Computed values

| Crystal | Symmetry | Functional | Remark | Result | observed |
|---|---|---|---|---|---|
| hexagonal Ti6BBi2 | #189 | r²SCAN | - | formation energy -0.37 eV atom⁻¹ | - |
| monoclinic CaCoAs2O7 | #14 | r²SCAN+U shifted to the HSE06 gap | - | static index of refraction (electronic only) 1.78; clamped-ion dielectric permittivity ε(∞) 3.16; n(589 nm) 1.81; birefringence Δn at long wavelengths 0.036; Δn at 589 nm 0.039; Abbe value 41 | - |
| monoclinic KLiSiAs2 | #12 | r²SCAN | - | average QTAIM atomic volume of K 22.7 Å³; average QTAIM atomic volume of Li 3.5 Å³; average QTAIM atomic volume of Si 15.2 Å³; average QTAIM atomic volume of As 37.6 Å³ | - |
| tetragonal erbium rhodium boride | #142 | r²SCAN | - | average QTAIM atomic volume of Er 13.7 Å³; average QTAIM atomic volume of Rh 14.8 Å³; average QTAIM atomic volume of B 7.7 Å³ | - |
| Ni3Ge | Pmmn | r²SCAN | - | average QTAIM atomic volume of Ni 10.5 Å³; average QTAIM atomic volume of Ge 12.5 Å³ | - |
| monoclinic Sr6TeSe2S3 | #12 | r²SCAN+rVV10 | - | effective mass of electrons along the crystallographic b axis 0.39 mₑ; me* at 5° from the ab-plane normal 0.40 mₑ; electron m* at 5° relative to the a axis 0.42 mₑ | - |
| rhombohedral Ag3Bi3TiSe8 | #166 | r²SCAN+rVV10 | - | pressure coefficient of the band gap dE_g/dP -50.8 meV/GPa; calculated volume deformation potential of the band gap aV 2.89 eV; calculated rate of change of the minimum vertical gap with the natural logarithm of volume 2.91 eV; bulk modulus under hydrostatic loading 56.9 GPa | - |
| orthorhombic SrCuScTeS2 | #63 | r²SCAN | - | convex hull distance ΔE_hull 94 meV/atom; energy of cohesion 4.60 eV atom⁻¹; volumetric mass density 4.48 g/cm³; heat of formation with spin-orbit effects included -1.610 eV atom⁻¹ | - |
| orthorhombic Dy3Fe2Si3 | #63 | r²SCAN | - | average Dy Bader charge 1.45 e; average Fe Bader charge -0.33 e; average Si Bader charge -1.23 e | - |
| BaCaRh2In4 | Amm2 | r²SCAN | metallic, and in good metals electrons carry most of the heat | K/μ 2.36; longitudinal sound velocity vL 3.51 km/s; transverse acoustic velocity 1.83 km/s; average sound velocity 2.04 km/s; Debye temp. 211 K; κph,min 0.48 W/(m K) | - |
| tetragonal GdTbZn2As2O2 | #99 | r²SCAN | - | formation energy -2.03 eV atom⁻¹ | - |
| orthorhombic BaAu2In2 | #62 | r²SCAN | - | plasma frequency ωp 3.54 eV; rms electron group velocity at EF 4.73 ×10⁵ m/s; ρ0 × λ 20.2 ×10⁻¹⁶ Ω m²; lowest Drude plasma frequency 2.92 eV; plasma frequency along the direction where it is highest 4.36 eV; ρ0λ along the best axis 13.6 ×10⁻¹⁶ Ω m² | - |
| monoclinic plumbic oxide | #11 | r²SCAN+rVV10 | - | formation energy -0.88 eV atom⁻¹ | PbO2 (rutile, P42/mnm): formation enthalpy -277 kJ/mol (298 K) |
| rhombohedral Ir3PtB3 | #148 | r²SCAN | - | bulk modulus B0 231 GPa | - |
| hexagonal PdPtGe | #189 | r²SCAN | - | G-modulus 45.4 GPa; Young modulus 126 GPa; ν 0.39; volumetric mass density 13.5 g/cm³; bulk modulus under hydrostatic loading 185 GPa; universal elastic anisotropy index 0.92 | - |
| orthorhombic Sr2Au3 | #63 | r²SCAN | - | average Sr Bader charge 1.42 e; average Au Bader charge -0.95 e | - |